Compound, Space group, System, expt., Theory, Remark, Result
Au1 Bi1 O1 Se1, "P4/nmm, No. 129", -, -, r2SCAN+D3(BJ), -, lowest optical phonon at the zone centre (negative if imaginary) -88.35 cm⁻¹
Ge1 S4 Si1, "I4̄, No. 82", -, -, DFT (r2SCAN), without LO-TO splitting, top optical phonon 527 cm-1
wurtzite ZnS, P63mc, +3% shear strain between [0001] and [11-20], -, DFT (r2SCAN), -, energy relative to the unstrained cell 1.590 meV/atom; shear stress 0.885 GPa
orthorhombic GeSe, -, -, -, r2SCAN+rVV10, -, lowest optical phonon at the zone centre (negative if imaginary) 33.43 cm⁻¹
cubic CdS, "F4̄3m, No. 216", +1.5% [111] uniaxial strain, "unstrained CdS (sphalerite, F-43m): band gap = 2.42 eV (298 K)", DD-r2SCANH, -, calculated smallest direct gap 2.382 eV
Mg4 S1 Se3, "Pm3̄m, No. 221", pressurized to 9 GPa, -, hybrid DFT (HSE06), -, calculated smallest direct gap 3.010 eV
Mo1 O8 W1 Y2, "C2, No. 5", -, -, HSE03, doubtful, calculated band gap 0.94 eV
Mg1 Ni2 P2 Y1, "P3̄m1, No. 164", -, -, SevenNet-l3i5 (machine-learned potential), -, volume 15.9 Å³/atom
Mg1 S4 Zn3, "P4̄m2, No. 115", -, -, DFT-PBEsol, -, volume 20.0 Å³/atom
As2 Cr3 O2 Sr2, "I4̄m2, No. 119", -, -, HSEsol, -, net moment 0.34 μB/atom
K2Na2SnO4, C2/m, -, -, DFT (r2SCAN), doubtful, hole mass (harmonic mean over directions) 1.620 m_e
Lu2 O2 S1, "P6₃/mmc, No. 194", -, -, DFT (r2SCAN), -, volume 15.5 Å³/atom
Al1 Na1 Se3 Sn1 Te1, "P1, No. 1", -, -, DFT (r2SCAN), -, mean electronic relative permittivity 5.451; long-wavelength refractive index (mean over directions) 2.335
Cu3Sc3SiSe8, P-4, -1.2% biaxial strain in the (001) plane, -, DFT-PBEsol, -, "energy relative to the unstrained cell 0.486 meV/atom; mean in-plane stress, positive in tension -0.278 GPa"
Li3 Nb1 O4, "I4̄2m, No. 121", -, -, DFT (r2SCAN), -, calculated band gap 5.84 eV
stannite-type Cu₂ZnGeS₄, -, "uniaxially strained by +2.4% along [001], zero transverse strain", -, HISS, -, lowest optical phonon at the zone centre (negative if imaginary) 86.55 cm⁻¹
As2 Eu1 I1 O4, "P4/mmm, No. 123", -, -, PBEsol+U+SOC, -, "density of states within about 0.2 eV of the Fermi level 0.165 states/eV per atom; largest spin moment on one atom 5.922 μB; largest orbital moment on one atom, in size 0.690 μB"
Mn5 S2 Te3, "R3m, No. 160", fixed Zn₅S₂Te₃ cell, -, hybrid DFT (HSE06), -, largest spin moment on one atom 4.580 μB
La4ZnIn, P4/mmm, -, -, PET-MAD-S 1.6 (machine-learned potential), -, elastic constant C44 21.77 GPa; Poisson's ratio (Hill average) 0.314; longitudinal speed of sound in a polycrystal 2.313 km/s; transverse speed of sound in a polycrystal 1.204 km/s; elastic Debye temperature 127.3 K
Ga3 Ni1 Pt2 Zr3, "P6̄2m, No. 189", -, -, PBEsol+DMFT, -, largest lasting moment of a d shell in the paramagnet 0.038 μB; largest instantaneous moment of a d shell 1.023 μB; mass enhancement of the quasiparticles 1.029
Ga3Al4Sb7, R3m, -, -, DFT (r2SCAN), -, density 4.749 g/cm³; mean distance to the nearest neighbour 2.663 Å; lattice constant a 4.357 Å; lattice constant c 74.61 Å; mean distance from the Sb site to its 4 nearest neighbours 2.667 Å
Al1 In1 Sc2, "Fm3̄m, No. 225", -, -, DFT-PBEsol, -, energy of formation -0.46 eV/atom
Pd5 Sn1, "C2/m, No. 12", -, -, OFR2, -, calculated band gap 0.00 eV
TiGe, P63/mmc, -, -, DFT (r2SCAN), -, energy of formation -0.55 eV/atom
Ag1 N1 Ti2 Zr1, "P4/mmm, No. 123", +2% [110] uniaxial strain, -, DFT-PBEsol, -, volume 15.1 Å³/atom
Cu1 Ni1 Te1, "F4̄3m, No. 216", "(001) biaxial strain, ε = -2%", -, DFT-PBEsol, without LO-TO splitting, top optical phonon 234 cm-1
Ag1 Al5 Pd4, "P4/mmm, No. 123", -, -, hybrid DFT (HSE06), -, energy of formation -0.85 eV/atom
C1 Ge2 Pt3 Ti3, "I4̄m2, No. 119", -, -, mBEEF, -, energy of formation -0.52 eV/atom
Br5 I1 Li2 Te1, "Cm, No. 8", +1% [100] uniaxial strain, -, r2SCAN+D3(BJ), without LO-TO splitting, top optical phonon 271 cm-1
Cu1 O2 Sr1, "Cmcm, No. 63", pressurized to 7.5 GPa, -, DFT (r2SCAN), -, lowest optical phonon at the zone centre (negative if imaginary) 71.80 cm⁻¹
Cu1 Pt2 Zr1, "I4/mmm, No. 139", fixed TiPt₂Cu cell, -, AM05, -, density of states within about 0.2 eV of the Fermi level 0.347 states/eV per atom; mean Fermi velocity 5.954 10⁵ m/s
Ag1 Al1 Au2, "P6₃/mmc, No. 194", -, -, r2SCAN+SOC, -, energy of formation -0.21 eV/atom